Computed values

formula & system & method & remark & log10 of the forward rate constant in s⁻¹ at 200 °C & log10 of the forward rate constant in s⁻¹ at 300 °C & log10 of the forward rate constant in s⁻¹ at 400 °C \\
\hline
reaction Ir(cod)(Cp)* → Ir(Cp)* + cod* on Ir(211) & cod: 1,5-cyclooctadiene & harmonic transition-state theory on optB88-vdW//rev-vdW-DF2 & the same calculation in rev-vdW-DF2 missed its lab check on barriers; an adsorbate's ring lies on the surface, and has nearly left its metal; the barrier may be far too high, as the path may not begin at the reactant's lowest pose; only an estimate, as no saddle converged & -32.6 & -24.2 & -18.3 \\
reaction Ru(EtCp)(dmpd)* → Ru(CH3C(CH2)CHC(CH2)CH2)(EtCp)* + H* on Ru(10-15) precovered with 5.9 NH per nm² & 1.69 nm² cell, dmpd: 2,4-dimethylpentadienyl & harmonic transition-state theory on RPBE//rev-vdW-DF2 & the layer rearranges into a higher form than its reference, and a lower one may exist; the barrier may be far too high, as the path may not begin at the reactant's lowest pose; the search may have missed a lower arrangement of the layer; may be too fast, as any rise to the separated fragments isn't counted; the reactant is unbound in this method, so this means little & -7.1 & -3.7 & -1.2 \\